Simulation summary

| compound | case | theory | remark | shift of the vacuum level by the adsorbate (relative to the adsorbate-free surface) [eV] |
|---|---|---|---|---|
| α-SiO2(0001) (quartz) with 9.7 geminal Si–OH groups per nm² | adsorbed product of the step O-H* + HfCl4 → O-HfCl3* + HCl, adsorbed at a surface density of 0.70 × 10¹⁴ per cm² | r²SCAN on r²SCAN+rVV10 geometries | the product may have lower forms | 0.33 |